Simulation summary

PBE gives triclinic ordered CoNiSi0.5Ge1.5 [P1, triclinic] ((2+2) SL) an average distance d_avg from Co to the 10 nearest atoms of 2.544 Å.